{"compound": "TiNa₄TeSe₃", "space_group": "Pnma", "method": "r²SCAN+rVV10", "density [g/cm³]": 3.23, "energy above competing phases [meV/atom]": 56, "cohesive energy [eV/atom]": 3.44}
{"compound": "Mo₃W₃C₄", "space_group": "P6₃cm", "system": "spin-paired calculation", "method": "r2SCAN", "density [g/cm³]": 12.65, "cohesive energy [eV/atom]": 7.11, "states at Fermi level [per eV per atom]": 0.385}
{"compound": "Sn₂Ga₄PtCs", "space_group": "P4/mmm", "method": "r2SCAN", "density [g/cm³]": 6.65, "energy above competing phases [meV/atom]": 52, "cohesive energy [eV/atom]": 3.35, "states at Fermi level [per eV per atom]": 0.31}
{"compound": "NaCa3CoO6", "space_group": "R-3c", "method": "r2SCAN", "density [g/cm³]": 3.85, "energy above competing phases [meV/atom]": 10, "cohesive energy [eV/atom]": 4.98}
{"compound": "RbSrLaP₂O₈", "space_group": "P6₄", "method": "r2SCAN", "density [g/cm³]": 4.19, "energy above competing phases [meV/atom]": -3, "cohesive energy [eV/atom]": 5.85}
{"compound": "PtTi₃N", "space_group": "Pm3̄m", "method": "r2SCAN", "density [g/cm³]": 8.62, "energy above competing phases [meV/atom]": 18, "cohesive energy [eV/atom]": 6.24, "states at Fermi level [per eV per atom]": 0.45}
{"compound": "BiCdO2I", "space_group": "Cmcm", "method": "r2SCAN", "density [g/cm³]": 7.50, "energy above competing phases [meV/atom]": 53, "cohesive energy [eV/atom]": 3.18}
{"compound": "GdMg₃BeB₇F₃₂", "space_group": "P1", "method": "r²SCAN+rVV10", "density [g/cm³]": 3.23, "energy above competing phases [meV/atom]": 37, "cohesive energy [eV/atom]": 5.33}